nitrided SiO2 on the polar faces of 4H-SiC, C dangling bond (backed by three Si) (charge 0; spin moment 1 μB; 1.0 Å into the 4H-SiC from the interface at the C face (000-1) of 4H-SiC; nearest its centre are C at 0.0 Å, Si at 1.8 Å and Si at 1.9 Å) in a stack by PBEsol on HSE06 geometries (remark: atoms' shifts narrowly missed their lab check; one small model of the interface) -> defect-induced initial-state O 1s CLS of a single atom at 2.9 Å from the centre of the defect 0.01 eV, defect-induced initial-state C 1s CLS of a single atom at 3.0 Å from the centre of the defect -0.03 eV, average initial-state C 1s BE shift due to the defect for 3 atoms 3.1 Å from its center -0.01 eV, average initial-state N 1s BE shift due to the defect for 2 atoms 3.1 Å from its center 0.00 eV, average initial-state O 1s BE shift due to the defect for 2 atoms 3.2 Å from its center -0.04 eV, defect-induced initial-state Si 2p CLS of a single atom at 3.4 Å from the centre of the defect -0.02 eV